{"formula": "ferroelectric orthorhombic hafnium dioxide", "case": "pair made of a Mg-for-Hf substitution and a N-for-O substitution (Mg(Hf)–N(O)), charge +2, spin 1/2, on the O site with 3 Hf at a mean 2.10 Å, about C1 symmetry, nucleus: O with 4 Hf at 2.12 to 2.28 Å, 2.55 Å from the atom with the most spin", "xc": "hybrid DFT (HSE06)", "remark": "the electron may be partly the host's own", "site-projected net spin of p character (PAW sphere) [electrons]": 0.011}
{"formula": "alpha-aluminium oxide", "sg": "R3̄c", "case": "pair made of a Hf-for-Al substitution and a Mg-for-Al substitution (Hf(Al)–Mg(Al)), charge +1, spin 1/2, about C1 symmetry, nucleus: O with 3 Al at 1.86 to 1.95 Å and 1 Mg at 2.10 Å, 2.71 Å from the atom with the most spin", "xc": "hybrid DFT (HSE06)", "site-projected net spin of p character (PAW sphere) [electrons]": 0.019}